Simulation summary

rhombohedral CdPb₂S₅Sn₂ (R-3m) (+1.5% biaxial strain in the (0001) plane, other dimensions held) was studied in WC, where its strain energy Es equals 5.004 meV atom⁻¹ and its half-trace of the in-plane stress tensor (compression negative) equals 2.099 GPa.